Calculated properties

| compound | space group | functional | remark | electron effective mass [m0] |
|---|---|---|---|---|
| monoclinic Br₄InNaRb₂ | P2/m, monoclinic | r2SCAN+rVV10+SOC | - | 0.61 |
| monoclinic As₂Cu₂KNa₃ | Pm, monoclinic | GGA-PBEsol | - | 0.23 |
| monoclinic Pb₂S₃Sn₂Te | Cm, monoclinic | HISS | doubtful | 0.22 |
| tetragonal Ag₂InS₄Sc | I4̄, tetragonal | r2SCAN+rVV10 | - | 0.38 |
| orthorhombic Ca₄O₈SiTi | Cmmm, orthorhombic | PBEsol+U | doubtful | 1.15 |
| orthorhombic As₂FeO | Pmc2₁, orthorhombic | r2SCAN+D3(BJ) | - | 0.52 |
| tetragonal Cu₂HgS₄Si | I4̄2m, tetragonal | GGA-PBEsol | - | 0.13 |
| monoclinic Pt₂S₂Se₄Ti | Cm, monoclinic | BEEF-vdW | - | 0.66 |
| trigonal CF₂N₂Sr₂ | P3̄m1, trigonal | optB88-vdW | - | 0.58 |
| InGa4P4Sb | Cm | GGA-PBEsol | - | 0.07 |
| triclinic AgHgI₅Zn | P1, triclinic | r2SCAN+D3(BJ)-ATM | - | 0.48 |
| rhombohedral CdMg₂S₄Zn | R3m, rhombohedral | GGA-PBEsol | - | 0.28 |
| rhombohedral Ag₂CdCl₆Ge | R3, rhombohedral | r²SCAN | - | 0.85 |
| monoclinic Al₂Li₂Se₃Te | C2, monoclinic | r²SCAN | - | 0.37 |
| trigonal Cd₅HgTe₆ | P31m, trigonal | r²SCAN | - | 0.08 |
| rhombohedral Cd₇S₂Se₃Te₂ | R3m, rhombohedral | HSE | - | 0.12 |
| tetragonal Ga₂GeMgN₄ | I4̄2m, tetragonal | GGA-PBEsol | - | 0.19 |
| Al2TeSSe | Cc | PBEsol+D3(BJ) | - | 0.34 |
| hexagonal LiMgSb | P6₃mc, hexagonal | GGA-PBEsol | - | 0.29 |
| tetragonal Mg₅O₂Te₃ | I4̄m2, tetragonal | rMS-RPBEl | - | 0.23 |
| KSnH | P21/m | r²SCAN | - | 0.16 |
| rhombohedral Al₂HgSe₂ | R3̄m, rhombohedral | LDA | doubtful: it relaxed to a cell whose proportions differ from the given one's by over 8% | 0.23 |
| tetragonal ordered Sc₀.₂Ga₀.₈N | I4̄m2, tetragonal | SCAN | - | 0.22 |
| hexagonal AlBiHNa | P6₃mc, hexagonal | r2SCAN+D3(BJ) | - | 0.09 |
| monoclinic Ge₅SSe₂Te₂ | Cm, monoclinic | HSE | - | 0.24 |
| monoclinic BiS₆Sb₃ | Cm, monoclinic | SCAN+rVV10 | - | 0.25 |
| orthorhombic LaLiPbSeTe₂ | Cmcm, orthorhombic | r²SCAN | - | 0.53 |
| monoclinic HgLi₂S₃SiTe | Cm, monoclinic | mBEEF | doubtful | 0.25 |
| SrKTlO2 | C2/m | HSE06+D3(BJ) | - | 0.60 |
| cubic AgH₆RhZn | F4̄3m, cubic | r²SCAN | - | 0.60 |
| MgCd3Zn2O6 | P3m1 | r2SCAN+rVV10 | - | 0.15 |
| rhombohedral AsBa₃H₃Mg₃P₂ | R3, rhombohedral | SG4 | - | 0.36 |